Relaxed structures from a DFT study of atomic H adsorbed on Si-terminated tetragonal WSi2(112) precovered with 8.0 Cl per nm²

They can include metastable forms and reference structures, such as a clean host or a free molecule. Learned potentials proposed many of the starting structures, and made any amorphous part.

A slab (Cl10HSi60W24), relaxed in rev-vdW-DF2 with the first 48 atoms held:
95
Lattice="12.8777 0 0 -3.2607 9.6582 0 0 0 25" pbc="T T F"
Si 3.079 3.092 6
Si 9.518 3.092 6
Si -0.154 6.311 6
Si 6.285 6.311 6
Si 3.051 9.531 6
Si 9.49 9.531 6
Si 5.51 2.3 6.67
Si 11.949 2.3 6.67
Si 2.276 5.519 6.67
Si 8.715 5.519 6.67
Si -0.957 8.739 6.67
Si 5.482 8.739 6.67
W 1.479 1.485 7.322
W 7.918 1.485 7.322
W 4.685 4.705 7.322
W 11.124 4.705 7.322
W 1.451 7.924 7.322
W 7.89 7.924 7.322
Si 3.887 0.671 7.973
Si 10.326 0.671 7.973
Si 0.654 3.89 7.973
Si 7.093 3.89 7.973
Si 3.86 7.109 7.973
Si 10.299 7.109 7.973
Si 3.085 3.098 8.643
Si 9.524 3.098 8.643
Si -0.148 6.317 8.643
Si 6.29 6.317 8.643
Si 3.057 9.537 8.643
Si 9.496 9.537 8.643
W 5.493 2.283 9.294
W 11.932 2.283 9.294
W 2.26 5.503 9.294
W 8.699 5.503 9.294
W -0.973 8.722 9.294
W 5.465 8.722 9.294
Si 1.462 1.468 9.946
Si 7.901 1.468 9.946
Si 4.668 4.688 9.946
Si 11.107 4.688 9.946
Si 1.435 7.907 9.946
Si 7.874 7.907 9.946
Si 3.893 0.676 10.616
Si 10.332 0.676 10.616
Si 0.66 3.896 10.616
Si 7.099 3.896 10.616
Si 3.866 7.115 10.616
Si 10.304 7.115 10.616
W 9.503 3.085 11.24
W 9.487 9.536 11.231
W 3.075 3.084 11.277
W -0.156 6.311 11.251
W 6.28 6.329 11.288
W 3.055 9.509 11.263
Si 2.277 5.502 11.887
Si 8.695 5.534 11.89
Si -0.979 8.757 11.866
Si 5.491 2.289 12.026
Si 11.947 2.292 12.008
Si 5.492 8.714 11.966
Si 7.866 1.504 12.7
Si 4.669 4.664 12.655
Si 11.102 4.668 12.726
Si 1.406 7.891 12.715
Si 7.912 7.986 12.66
Si 1.445 1.488 12.773
W 10.308 7.145 13.117
W 3.897 0.642 13.171
W 10.353 0.733 13.204
W 0.673 3.939 13.176
W 7.159 3.944 13.167
W 3.828 7.11 13.238
Si 9.543 3.099 13.814
Si -0.3 6.312 13.824
Si 9.479 9.486 13.832
Si 3.022 3.258 13.853
Si 6.296 6.173 13.894
Si 2.936 9.478 13.853
Si 9.023 5.412 14.48
Si 1.951 5.843 14.479
H 7.116 7.343 14.455
Si -0.958 8.82 14.5
Si 5.191 9.411 14.551
Si 4.521 1.95 15.139
Cl 6.379 3.091 15.438
Si 11.123 1.457 15.463
Cl -0.08 3.02 15.45
Cl 4.844 6.27 15.54
Cl 8.776 5.658 16.536
Cl 1.845 5.841 16.564
Cl -0.974 8.508 16.558
Cl 4.926 9.349 16.625
Cl 11.968 0.076 16.808
Cl 9.935 2.55 16.819
Cl 4.005 1.825 17.125

A slab (Cl10HSi60W24), relaxed in rev-vdW-DF2 with the first 48 atoms held:
95
Lattice="12.8777 0 0 -3.2607 9.6582 0 0 0 25" pbc="T T F"
Si 3.079 3.092 6
Si 9.518 3.092 6
Si -0.154 6.311 6
Si 6.285 6.311 6
Si 3.051 9.531 6
Si 9.49 9.531 6
Si 5.51 2.3 6.67
Si 11.949 2.3 6.67
Si 2.276 5.519 6.67
Si 8.715 5.519 6.67
Si -0.957 8.739 6.67
Si 5.482 8.739 6.67
W 1.479 1.485 7.322
W 7.918 1.485 7.322
W 4.685 4.705 7.322
W 11.124 4.705 7.322
W 1.451 7.924 7.322
W 7.89 7.924 7.322
Si 3.887 0.671 7.973
Si 10.326 0.671 7.973
Si 0.654 3.89 7.973
Si 7.093 3.89 7.973
Si 3.86 7.109 7.973
Si 10.299 7.109 7.973
Si 3.085 3.098 8.643
Si 9.524 3.098 8.643
Si -0.148 6.317 8.643
Si 6.29 6.317 8.643
Si 3.057 9.537 8.643
Si 9.496 9.537 8.643
W 5.493 2.283 9.294
W 11.932 2.283 9.294
W 2.26 5.503 9.294
W 8.699 5.503 9.294
W -0.973 8.722 9.294
W 5.465 8.722 9.294
Si 1.462 1.468 9.946
Si 7.901 1.468 9.946
Si 4.668 4.688 9.946
Si 11.107 4.688 9.946
Si 1.435 7.907 9.946
Si 7.874 7.907 9.946
Si 3.893 0.676 10.616
Si 10.332 0.676 10.616
Si 0.66 3.896 10.616
Si 7.099 3.896 10.616
Si 3.866 7.115 10.616
Si 10.304 7.115 10.616
W 3.061 3.084 11.236
W 9.508 3.088 11.239
W 3.048 9.529 11.242
W 9.494 9.53 11.23
W -0.151 6.309 11.259
W 6.293 6.319 11.272
Si 2.275 5.509 11.876
Si 8.694 5.529 11.897
Si 5.509 8.739 11.898
Si -0.955 8.765 11.882
Si 5.498 2.287 12.015
Si 11.949 2.281 12.009
Si 4.639 4.64 12.71
Si 11.115 4.675 12.743
Si 7.906 7.928 12.719
Si 1.435 1.471 12.819
Si 7.875 1.49 12.755
Si 1.436 7.891 12.798
W 3.89 7.127 13.128
W 10.333 7.134 13.122
W 3.907 0.681 13.205
W 10.343 0.692 13.195
W 0.689 3.946 13.191
W 7.123 3.953 13.185
Si 3.063 3.087 13.821
Si 9.519 3.057 13.811
Si -0.192 6.281 13.841
Si 3.019 9.511 13.82
Si 9.49 9.472 13.838
Si 6.143 6.208 13.873
H 7.206 7.263 14.374
Si 9.024 5.381 14.478
Si 2.407 5.548 14.483
Si -0.872 8.722 14.506
Si 5.341 8.968 14.509
Si 11.084 1.411 15.461
Si 4.625 1.456 15.471
Cl -0.197 3.093 15.453
Cl 6.239 3.092 15.466
Cl 8.864 5.613 16.537
Cl 5.406 8.551 16.549
Cl 2.271 5.691 16.552
Cl -0.948 8.443 16.57
Cl 12.09 0.13 16.792
Cl 5.577 0.173 16.833
Cl 9.758 2.328 16.811
Cl 3.267 2.393 16.78

A slab (Cl10HSi60W24), relaxed in rev-vdW-DF2 with the first 48 atoms held:
95
Lattice="12.8777 0 0 -3.2607 9.6582 0 0 0 25" pbc="T T F"
Si 3.079 3.092 6
Si 9.518 3.092 6
Si -0.154 6.311 6
Si 6.285 6.311 6
Si 3.051 9.531 6
Si 9.49 9.531 6
Si 5.51 2.3 6.67
Si 11.949 2.3 6.67
Si 2.276 5.519 6.67
Si 8.715 5.519 6.67
Si -0.957 8.739 6.67
Si 5.482 8.739 6.67
W 1.479 1.485 7.322
W 7.918 1.485 7.322
W 4.685 4.705 7.322
W 11.124 4.705 7.322
W 1.451 7.924 7.322
W 7.89 7.924 7.322
Si 3.887 0.671 7.973
Si 10.326 0.671 7.973
Si 0.654 3.89 7.973
Si 7.093 3.89 7.973
Si 3.86 7.109 7.973
Si 10.299 7.109 7.973
Si 3.085 3.098 8.643
Si 9.524 3.098 8.643
Si -0.148 6.317 8.643
Si 6.29 6.317 8.643
Si 3.057 9.537 8.643
Si 9.496 9.537 8.643
W 5.493 2.283 9.294
W 11.932 2.283 9.294
W 2.26 5.503 9.294
W 8.699 5.503 9.294
W -0.973 8.722 9.294
W 5.465 8.722 9.294
Si 1.462 1.468 9.946
Si 7.901 1.468 9.946
Si 4.668 4.688 9.946
Si 11.107 4.688 9.946
Si 1.435 7.907 9.946
Si 7.874 7.907 9.946
Si 3.893 0.676 10.616
Si 10.332 0.676 10.616
Si 0.66 3.896 10.616
Si 7.099 3.896 10.616
Si 3.866 7.115 10.616
Si 10.304 7.115 10.616
W 3.068 3.078 11.242
W -0.154 6.312 11.237
W 6.283 6.319 11.248
W 3.046 9.524 11.246
W 9.541 3.096 11.33
W 9.485 9.529 11.268
Si 11.933 2.298 11.912
Si 2.237 5.538 11.889
Si 8.702 5.496 11.913
Si -0.93 8.688 11.917
Si 5.48 8.76 11.867
Si 5.49 2.289 12.031
Si 11.148 4.716 12.558
Si 1.459 1.455 12.737
Si 1.466 7.916 12.68
Si 7.832 1.437 12.761
Si 4.657 4.652 12.763
Si 7.857 7.883 12.754
W 3.881 7.132 13.113
W 3.894 0.673 13.222
W 10.366 0.672 13.232
W 0.685 3.936 13.161
W 7.138 3.95 13.199
W 10.347 7.125 13.168
Si 3.068 3.062 13.835
Si 6.191 6.298 13.824
Si 9.454 9.443 13.856
Si 3.049 9.47 13.856
Si 9.321 2.882 14.001
Si -0.649 5.777 14.412
Si -0.433 2.103 14.544
Si 2.525 5.423 14.463
Si 8.542 5.917 14.539
Si 5.502 8.761 14.482
Si -1.003 8.858 14.525
H 10.063 0.616 14.947
Si 4.656 1.433 15.481
Cl 6.263 3.081 15.475
Cl 9.805 3.372 15.985
Cl -0.724 5.601 16.485
Cl 2.685 5.671 16.514
Cl 5.507 8.604 16.549
Cl -0.218 1.865 16.597
Cl 8.229 6.268 16.572
Cl -1.226 8.851 16.587
Cl 5.613 0.094 16.794
Cl 3.39 2.4 16.843

A slab (Cl10HSi60W24), relaxed in rev-vdW-DF2 with the first 48 atoms held:
95
Lattice="12.8777 0 0 -3.2607 9.6582 0 0 0 25" pbc="T T F"
Si 3.079 3.092 6
Si 9.518 3.092 6
Si -0.154 6.311 6
Si 6.285 6.311 6
Si 3.051 9.531 6
Si 9.49 9.531 6
Si 5.51 2.3 6.67
Si 11.949 2.3 6.67
Si 2.276 5.519 6.67
Si 8.715 5.519 6.67
Si -0.957 8.739 6.67
Si 5.482 8.739 6.67
W 1.479 1.485 7.322
W 7.918 1.485 7.322
W 4.685 4.705 7.322
W 11.124 4.705 7.322
W 1.451 7.924 7.322
W 7.89 7.924 7.322
Si 3.887 0.671 7.973
Si 10.326 0.671 7.973
Si 0.654 3.89 7.973
Si 7.093 3.89 7.973
Si 3.86 7.109 7.973
Si 10.299 7.109 7.973
Si 3.085 3.098 8.643
Si 9.524 3.098 8.643
Si -0.148 6.317 8.643
Si 6.29 6.317 8.643
Si 3.057 9.537 8.643
Si 9.496 9.537 8.643
W 5.493 2.283 9.294
W 11.932 2.283 9.294
W 2.26 5.503 9.294
W 8.699 5.503 9.294
W -0.973 8.722 9.294
W 5.465 8.722 9.294
Si 1.462 1.468 9.946
Si 7.901 1.468 9.946
Si 4.668 4.688 9.946
Si 11.107 4.688 9.946
Si 1.435 7.907 9.946
Si 7.874 7.907 9.946
Si 3.893 0.676 10.616
Si 10.332 0.676 10.616
Si 0.66 3.896 10.616
Si 7.099 3.896 10.616
Si 3.866 7.115 10.616
Si 10.304 7.115 10.616
W -0.16 6.313 11.242
W 3.067 3.086 11.265
W 9.514 3.094 11.256
W 6.287 6.307 11.256
W 3.043 9.533 11.252
W 9.497 9.521 11.265
Si 11.909 2.3 11.906
Si 2.218 5.547 11.941
Si 8.708 5.468 11.922
Si -0.929 8.682 11.927
Si 5.486 8.759 11.873
Si 5.491 2.285 12.034
Si 11.127 4.694 12.491
Si 1.426 1.455 12.73
Si 7.872 1.468 12.686
Si 4.709 4.668 12.654
Si 1.479 7.93 12.679
Si 7.854 7.903 12.726
W 3.911 7.135 13.127
W 3.885 0.686 13.231
W 10.364 0.696 13.156
W 0.647 3.913 13.168
W 7.155 3.941 13.229
W 10.325 7.122 13.175
Si 6.208 6.317 13.831
Si 3.015 3.039 13.858
Si 9.428 9.446 13.865
Si 3.053 9.461 13.855
Si 9.194 2.689 14.306
H 0.642 5.304 14.407
Si -0.584 2.109 14.533
Si 2.865 5.317 14.526
Si -1.011 5.684 14.516
Si 8.533 5.876 14.53
Si 5.572 8.805 14.519
Si -1.053 8.912 14.521
Si 4.627 1.43 15.495
Cl 6.08 3.206 15.465
Cl 9.178 2.632 16.401
Cl -1.092 5.279 16.534
Cl -0.382 1.859 16.59
Cl 2.583 5.59 16.56
Cl 8.307 6.057 16.589
Cl 5.603 8.582 16.583
Cl -1.176 8.72 16.587
Cl 5.694 0.167 16.797
Cl 3.305 2.3 16.872

A slab (Cl10Si60W24), relaxed in rev-vdW-DF2 with the first 48 atoms held:
94
Lattice="12.8777 0 0 -3.2607 9.6582 0 0 0 25" pbc="T T F"
Si 3.079 3.092 6
Si 9.518 3.092 6
Si -0.154 6.311 6
Si 6.285 6.311 6
Si 3.051 9.531 6
Si 9.49 9.531 6
Si 5.51 2.3 6.67
Si 11.949 2.3 6.67
Si 2.276 5.519 6.67
Si 8.715 5.519 6.67
Si -0.957 8.739 6.67
Si 5.482 8.739 6.67
W 1.479 1.485 7.322
W 7.918 1.485 7.322
W 4.685 4.705 7.322
W 11.124 4.705 7.322
W 1.451 7.924 7.322
W 7.89 7.924 7.322
Si 3.887 0.671 7.973
Si 10.326 0.671 7.973
Si 0.654 3.89 7.973
Si 7.093 3.89 7.973
Si 3.86 7.109 7.973
Si 10.299 7.109 7.973
Si 3.085 3.098 8.643
Si 9.524 3.098 8.643
Si -0.148 6.317 8.643
Si 6.29 6.317 8.643
Si 3.057 9.537 8.643
Si 9.496 9.537 8.643
W 5.493 2.283 9.294
W 11.932 2.283 9.294
W 2.26 5.503 9.294
W 8.699 5.503 9.294
W -0.973 8.722 9.294
W 5.465 8.722 9.294
Si 1.462 1.468 9.946
Si 7.901 1.468 9.946
Si 4.668 4.688 9.946
Si 11.107 4.688 9.946
Si 1.435 7.907 9.946
Si 7.874 7.907 9.946
Si 3.893 0.676 10.616
Si 10.332 0.676 10.616
Si 0.66 3.896 10.616
Si 7.099 3.896 10.616
Si 3.866 7.115 10.616
Si 10.304 7.115 10.616
W 3.068 3.09 11.235
W 9.506 3.09 11.235
W 3.048 9.525 11.237
W 9.487 9.526 11.237
W -0.15 6.313 11.258
W 6.29 6.314 11.257
Si 2.277 5.512 11.873
Si 8.716 5.512 11.873
Si -0.955 8.764 11.881
Si 5.485 8.763 11.881
Si 5.505 2.286 12.007
Si 11.943 2.287 12.007
Si 1.445 1.476 12.815
Si 7.884 1.476 12.814
Si 4.67 4.675 12.774
Si 11.108 4.676 12.774
Si 1.439 7.901 12.788
Si 7.877 7.902 12.79
W 3.879 7.136 13.126
W 10.317 7.137 13.126
W 3.911 0.68 13.199
W 10.349 0.682 13.199
W 0.697 3.946 13.189
W 7.135 3.946 13.189
Si 3.076 3.089 13.818
Si 9.514 3.09 13.817
Si -0.204 6.285 13.834
Si 6.237 6.288 13.833
Si 3.068 9.493 13.835
Si 9.507 9.495 13.835
Si 2.392 5.555 14.477
Si 8.825 5.56 14.476
Si -0.869 8.725 14.508
Si 5.566 8.73 14.508
Si 4.648 1.442 15.46
Si 11.094 1.437 15.46
Cl -0.182 3.1 15.454
Cl 6.254 3.101 15.454
Cl 2.292 5.686 16.547
Cl 8.729 5.688 16.547
Cl -0.935 8.454 16.573
Cl 5.502 8.457 16.572
Cl 5.646 0.172 16.808
Cl 12.094 0.17 16.807
Cl 3.307 2.371 16.792
Cl 9.752 2.365 16.792
